Calculated properties

Crystal  Symmetry  System  Method  Remark  Result
a-In–Ga–Zn–O with cation ratio In:Ga:Zn = 2:3:1  -  In atom (bonded to 6 O at 2.08 to 2.40 Å), pristine, quenched model 7  r2SCAN meta-GGA  such values missed their lab check, which had only other elements; a learned potential made the glass  quadrupole coupling C_Q of ¹¹⁵In 190 MHz; field-gradient asymmetry η 0.80
amorphous oxide of In and Ga in the atomic ratio 1:2  -  O atom (neighbours Ga at 1.84 Å (which has 4 O), Ga at 1.90 Å (5 O), Ga at 1.98 Å (5 O); 2.42 Å from the defect) at an O vacancy with two H 3.5 and 4.1 Å away (charge 0; as two H on metals; the missing O was bonded to 1 In and 2 Ga; the metals nearest to the vacant site are Ga at 2.0 Å, In at 2.0 Å, Ga at 2.3 Å, In at 3.0 Å and In at 3.5 Å)  HSE06 on r²SCAN geometries  such values missed their lab check; a learned potential made the glass  quadrupole coupling C_Q of ¹⁷O 5.19 MHz; field-gradient asymmetry η 0.47
OH/H-terminated Si(100)-(2×1) (one of each per dimer, all OH on the same side of the row) after replacement of 0.8 OH per nm² by F  -  recoil ejection of SiF from the surface, SiF group with 3 Si–Si bonds to the solid and its Si at 2.11 Å below the outermost atom, launched as a whole with 8.701 eV along the outward normal, 1.18 nm² surface cell, T = 0 K, single trajectory  r²SCAN molecular dynamics  -  magnetic moment within the SiF's atomic spheres (at 101.8 fs) 0.00 μB; magnetic moment within the SiF's atomic spheres (at 128.8 fs) 0.24 μB
adsorbed In monomer on ML 1T-PtSe2  -  -  HSE06//r²SCAN+rVV10  the same calculation in r2SCAN+rVV10 missed its lab check on barriers; may depend on the cell and k-mesh  hopping diffusion barrier in the easiest direction 0.118 eV
alpha-Al2O3  R-3c  Ga on Al's site next to interstitial H, charge 0, spin 1/2, about C3 symmetry, nucleus: Al with 6 O at 1.85 to 1.98 Å, 3.67 Å from the atom with the most spin, mean of 3 alike, the higher in isotropic coupling's size of 2 such  PBEsol on HSE06 geometries  this charge is never the stable one  quadrupole coupling eQVzz/h of ²⁷Al 2.08 MHz; net spin on the atom (in its Voronoi cell) 0.003 electrons
[CrO2(C6H7O7)(OH)] in water  -  tetrahedral, singlet, ligand bound by 1 alcohol O, protonated at carboxyl O ×3; ligand, in any protonation state: citrate  B3LYP-D4/C-PCM with no outer waters  -  bond length from Cr to the ligand's alcohol O 1.737 Å; shortest bond length from Cr to oxo 1.563 Å; longest bond length from Cr to oxo 1.569 Å; bond length from Cr to hydroxide 1.744 Å
gaseous Ru(dmbd)(CO)  -  name: carbonyl(2,3-dimethylbutadiene)ruthenium  binary-encounter-Bethe (BEB) theory on Hartree-Fock orbitals with an ωB97M-V threshold  not checked against measurements  total electron-impact ionization cross section at 8 eV 0.116 Å²; total electron-impact ionization cross section at 10 eV 0.784 Å²
SiH3SiH2SiH2 adsorbed on Si-terminated CoSi2(111) precovered with 3.4 (EtCp) per nm²  -  1.49 nm² cell  rev-vdW-DF2  the layer has a lower arrangement that the search missed  shortest bond from adsorbate Si to surface Co 2.33 Å; shortest bond from adsorbate Si to surface Si 2.61 Å; longest Si-H bond length within the adsorbate 1.53 Å; longest Si-Si bond length within the adsorbate 2.38 Å
monolayer of In2S2Se adopting the α-In2Se3 structure, layer sequence S–In–Se–In–S from top to bottom  -  relaxed from a polar starting structure with the fourfold-coordinated metal at the bottom and the sixfold-coordinated one on top  GGA-PBEsol  not checked against measurements; another form is lower than the polar one  lattice constant 3.903 Å; thickness between its outer atomic planes 6.54 Å; height of the middle anion above the metals' mean 0.401 Å; out-of-plane 2D polarization (positive upward) -11.76 pC/m; electrostatic potential step (vacuum above minus below) -1.328 V
(10-10) α-quartz SiO2 bearing 7.6 vicinal OH groups per nm²  -  etch step (*O)3Si(OH) + HF(g) → (*O)2SiF(OH) + *OH (HF breaking the Si-O back bond, with a neighbouring group of the surface as the proton's relay), in-plane cell area of 1.31 nm²  HSE06-D3(BJ)//r²SCAN+rVV10  r2SCAN+rVV10 missed its lab check on barriers  activation barrier (from the adsorbed state) 2.27 eV; transition-state energy (relative to the separated reactants) 1.63 eV; reverse barrier 1.70 eV
amorphous oxide of In and Zn in the atomic ratio 1:2  -  O atom (bonded to 2 In and 2 Zn; 2.65 Å from the defect) at an O vacancy with two H 4.3 Å away (charge 0; as two H on metals; the missing O was bonded to 4 In; the metals nearest to the vacant site are In at 2.2 Å, In at 2.7 Å, In at 2.7 Å, In at 2.9 Å and Zn at 3.0 Å)  r2SCAN meta-GGA  such values missed their lab check; a learned potential made the glass; includes a lasting rearrangement of the glass  quadrupole coupling C_Q of ¹⁷O 2.73 MHz; field-gradient asymmetry η 0.65
IrO2  P42/mnm  dissolved Co, rich limits set by the pure elements or spontaneous vacancies, ignoring other compounds  r2SCAN meta-GGA  this method missed its lab check; this route is in doubt  equilibrium activation energy of diffusion by Ir vacancies, from its most stable site (Ir-rich) 8.17 eV; equilibrium activation energy of diffusion by Ir vacancies, from its most stable site (O-rich) 5.31 eV
beta-Ga2O3  C2/m  Se dopant on an O site, charge +3, spin 1/2, on the O site with 3 Ga at a mean 1.91 Å, about C1 symmetry, nucleus: Ga with 4 O at 1.81 to 1.89 Å, 3.1 Å from the atom with the most spin  r²SCAN on HSE06 geometries  this charge is never the stable one  net spin on the atom (in its Voronoi cell) -0.002 electrons
O_i near the a-ZrO2/a-Al2O3 interface  -  a-Al2O3 side, 5.5 Å from interface 1, nearest neighbors 2 Al and 1 O (q = 0), 4 Al (q = -2)  HSE06 hybrid DFT  one site in one model  net spin moment (charge state -1) 1 μB; length of the O atom's shortest bond, to Al (charge state -1) 1.789 Å; intrinsic atomic orbital (IAO) charge of the O atom (charge state -1) -0.73 e; largest Hirshfeld spin of one atom, on O (charge state -1) 0.57 μB
Al vacancy near the heterointerface of Al0.5Ga0.5N grown pseudomorphically on GaN(0001)  -  1.6 Å into Al0.5Ga0.5N from interface 1, Ga-face (0001) GaN against Al0.5Ga0.5N, site bonded to 4 N  HSE06 hybrid DFT  one site in one model  net spin moment (charge state -3) 0.00 μB; shortest distance across the vacancy, N-N (charge state -3) 3.53 Å
bare β-Si3N4(0001)  -  band of the torsion of CH3 bonded to N (mixed with the skeletal bend at Si bonded to three C and N; one mode per cell) at the reacting site after the step SiMe3(NMe2) → SiMe3* + NMe2*, 1.5 nm² cell  r²SCAN+rVV10  the product may have lower forms; less sure, as it couples to atoms that were held  share of the named motion in the band 40 %
amorphous In-Zn oxide (In:Zn = 5:1)  -  In atom (bonded to 5 O; 3.85 Å from the defect) at an O vacancy with one H 2.8 Å away (charge -1; as H on metal; the missing O was bonded to 3 In; the metals nearest to the vacant site are In at 1.5 Å, In at 1.9 Å, In at 2.3 Å, In at 2.8 Å and In at 3.4 Å)  r2SCAN meta-GGA  such values missed their lab check, which had only other elements; a learned potential made the glass; metals trap two of the electrons, and in HSE06 such forms are almost never as stable as charge +1  quadrupole coupling C_Q of ¹¹⁵In 85 MHz; field-gradient asymmetry η 0.46
metathesis reaction Rh(CH2CHCH2)(CO)2 + In(CH3)3 → Rh(CH3)(CO)2 + In(CH2CHCH2)(CH3)2 in the gas phase  -  -  ωB97M-V//ωB97X-D3(BJ)  not checked against measurements; the saddle lies below the separated products  activation enthalpy at 298 K (from separated reactants, singlet path) 39.8 kJ/mol
tetragonal (P42/nmc) ZrO2 co-doped with 6.25 at.% Y and 6.25 at.% V (cation basis)  -  zero external stress, random alloy modelled by one Zr28Y2V2O64 SQS  r2SCAN meta-GGA  not checked against measurements  mean optical permittivity 5.08
reaction SiH3CH3* → CH3* + SiH3* on Si-terminated PtSi(011) (axes b < a < c) precovered with 15.8 Si per nm²  -  A = 1.58 nm²  rev-vdW-DF2  the search may have missed a lower arrangement of the layer  C-Si distance in the transition state (breaking bond) 2.24 Å; magnitude of the transition state's imaginary frequency (rigid slab) 325 cm-1; net Bader charge on the adsorbate in the transition state -0.08 e; zero-point correction to the forward barrier -0.05 eV
dissociation of adsorbed cyclo[CH(CH2CH3)CH2CH2CH2CH2] into cyclo[C(CH2CH3)CH2CH2CH2CH2]* and H* on Rh(100)  -  -  optB88-vdW//rev-vdW-DF2  not checked against measurements  reaction energy (each species adsorbed separately) 0.17 eV
near-interface Ge DB (three O back bonds) in nitrided GeO2 on Ge(001)  -  5.1 Å into the amorphous GeO2 from interface 1, total charge 0, reaction: Ge• + H2O → Ge-OH + H  HSE06 hybrid DFT  one path at one site in one model; the released atom ends up bonded, not free; an end point may not be fully relaxed; more than one step, with one saddle converged; the path dips below its end; not checked against measurements  reverse barrier 1.55 eV
gaseous Ru(CO)3(PMe3)  -  name: tricarbonyl(trimethylphosphine)ruthenium  binary-encounter-Bethe (BEB) theory on G0W0 levels//ωB97X-D3(BJ)  not checked against measurements  peak total electron-impact ionization cross section 29.5 Å²; electron energy at the peak of the ionization cross section 77 eV
2H-MoSe2  P63/mmc  Au dopant on a Mo site  r²SCAN+rVV10 with HSE06 band edges  such peaks were too low in GaN  emission peak if radiative (hole capture at charge -1) 0.66 eV